Simulation summary

We ran r²SCAN on the Mg-Pd-Sn compound Mg₃PdSn in Pmma, No. 51 and found that its intraband plasma frequency is 5.82 eV, its rms electron group velocity at E_F is 10.2 ×10⁵ m/s, its interconnect figure of merit ρλ is 15.6 ×10⁻¹⁶ Ω m², its smallest principal plasma frequency is 4.93 eV, its maximum Drude plasma frequency is 6.86 eV and its figure of merit ρλ along the optimal transport axis is 12.1 ×10⁻¹⁶ Ω m². We ran r²SCAN on SnGeAs2 in Ima2 and found that its cell volume per atom is 22.8 Å3/atom. When the La-Au-Zn-Al compound LaAuZnAl₂ in I4̄m2, No. 119 is calculated with r²SCAN, the average QTAIM charge of La is 1.50 e, the average QTAIM charge of Au is -2.17 e, the average QTAIM charge of Zn is -0.75 e and the average QTAIM charge of Al is 0.71 e. We ran r²SCAN on KNa₄CuO₂S in P4/mmm, No. 123 and found that its minimum Cu–O interatomic distance is 1.78 Å, its minimum Na–O interatomic distance is 2.31 Å, its minimum K–O interatomic distance is 2.55 Å and its minimum Na–S interatomic distance is 3.13 Å.